First-principles data

- hexagonal Ta₂WN₃ in No. 187, neutral W vacancy defect (VW), relative to the pure elements, supercell of 24 atoms: PBEsol E_f 0.03 eV